diamond-cubic germanium, Mn_i center, at the measured lattice, charge +2, spin 5/2, about Td symmetry, nucleus: Mn with 10 Ge at 2.57 to 2.88 Å, part of the defect and with the most spin / DFT-HSE06 (remark: not checked against measurements) / quadrupole coupling eQVzz/h of ⁵⁵Mn: 0.00 MHz